Simulation summary

monoclinic Pd$_3$Y$_2$Ge$_2$ in C2/m, no. 12 by DFT (r2SCAN) -> E$_{form}$ -0.92 eV/atom
rhombohedral Au$_3$Y$_2$Ca$_2$ in R$\bar{3}$m, no. 166 by DFT (r2SCAN) -> E$_{form}$ -0.73 eV/atom